Computed values

At the PET-MAD-S 1.6 (machine-learned potential) level, ordered Ba<sub>0.5</sub>Ca<sub>0.5</sub>F [R-3m, No. 166] shows a bulk modulus B of 41 GPa.
At the PET-OMAD-S (machine-learned potential) level, InBi<sub>3</sub>STe<sub>5</sub> [Cm, No. 8] (remark: doubtful: it includes the strain energy of another functional's geometry) shows a ΔH<sub>f</sub> of -0.24 eV per atom.
At the r²SCAN level, Ti<sub>5</sub>CrSn<sub>2</sub>O (titanium chromium tin oxide) [Cm, No. 8] shows a mean density of states in a window of roughly ±0.2 eV centred on E<sub>F</sub> of 0.776 states/eV per atom.
At the HSE06 level, Ru3Pt2Ni [C2/m] (remark: without LO-TO splitting) shows a highest-frequency Γ mode without LO–TO splitting of 252 cm-1.